We ran transition-state theory on optB88-vdW//r2SCAN+rVV10 (no better than guessing on published processes) on the initial uptake of HfCl4 after the inhibitor HCOOH (100 Pa; a full layer wherever it stays) on clean W(110) vs. a-Si3N4 bearing 4.3 NH2/nm² and 4.3 NH/nm² (at 10 Pa precursor) (remark: r2SCAN+rVV10 missed its lab check on sticking probabilities; first steps on ideal surfaces, not a film's selectivity; one patch of a glass that a learned potential made; the limits are for a further step that takes 1 s or no time; the slab has a lower form; this approach missed its lab check on selectivity; uptake on Si3N4 may be too high; uptake on W(110) may be too high) and found that its lower limit of log10 of the uptake rate on W(110) over that on Si3N4 (150 °C) is -7.2, its lower limit of log10 of the uptake rate on W(110) over that on Si3N4 (250 °C) is -9.2, its upper limit of log10 of the uptake rate on W(110) over that on Si3N4 (150 °C) is 0.0 and its upper limit of log10 of the uptake rate on W(110) over that on Si3N4 (250 °C) is 5.2.